Computed values

Formula; Symmetry; Functional; Result
SrCeO3; Pnma; HSE; "ε_∞ 4.27; refractive index n 2.07; birefringence Δn 0.020; below-bandgap Fresnel reflectance 0.121; electronic part of the polarisability (α_el) 9.92 Å³ per formula unit"
LiSbS2; No. 15; r²SCAN; "ε_∞ 9.32; lattice contribution to the static dielectric constant 67.0; refractive index n 3.05; birefringence Δn 0.610; below-bandgap Fresnel reflectance 0.257; electronic part of the polarisability (α_el) 15.1 Å³ per formula unit"
WFeNdNaO6; No. 4; HSE; "ε_∞ 4.42; refractive index n 2.10; birefringence Δn 0.101; below-bandgap Fresnel reflectance 0.126; electronic part of the polarisability (α_el) 15.4 Å³ per formula unit"
Ba2ZnSe3; Pnma; r2SCAN and r2SCAN+rVV10; "ε_∞ 5.62; lattice contribution to the static dielectric constant 6.71; refractive index n 2.37; birefringence Δn 0.069; below-bandgap Fresnel reflectance 0.165; electronic part of the polarisability (α_el) 25.6 Å³ per formula unit"
Sm3Si6N11; No. 100; r²SCAN; "ε_∞ 4.99; lattice contribution to the static dielectric constant 8.16; refractive index n 2.23; birefringence Δn 0.063; below-bandgap Fresnel reflectance 0.145; electronic part of the polarisability (α_el) 33.1 Å³ per formula unit"
enargite-type Cu3PSe4; -; r²SCAN; "ε_∞ 12.5; lattice contribution to the static dielectric constant 1.27; refractive index n 3.54; birefringence Δn 0.079; below-bandgap Fresnel reflectance 0.313; electronic part of the polarisability (α_el) 30.9 Å³ per formula unit"
CdHgAsBr; No. 51; r2SCAN and r2SCAN+rVV10; "ε_∞ 6.27; lattice contribution to the static dielectric constant 3.52; refractive index n 2.50; birefringence Δn 0.184; below-bandgap Fresnel reflectance 0.184; electronic part of the polarisability (α_el) 18.5 Å³ per formula unit"
Sn2SeS3; P-1; r2SCAN and r2SCAN+rVV10; "ε_∞ 6.82; lattice contribution to the static dielectric constant 6.39; refractive index n 2.61; birefringence Δn 0.545; below-bandgap Fresnel reflectance 0.199; electronic part of the polarisability (α_el) 22.9 Å³ per formula unit"